{"compound": "scandium trialuminide (Al₃Sc)", "space_group": "#221", "system": "Cu randomly substituted for Al, 4% of Al sites, equivalent to 2.9 per 100 total lattice sites", "method": "DFT-PBEsol", "typical nearest-neighbour Cu–Cu separation [Å]": 5.17, "typical separation of Cu from its nearest Sc neighbour [Å]": 2.89, "typical separation of Cu from its nearest Al neighbour [Å]": 2.78, "typical nearest-neighbour Sc–Sc separation [Å]": 4.03, "typical separation of Sc from its nearest Al neighbour [Å]": 2.86, "typical nearest-neighbour Al–Al separation [Å]": 2.86}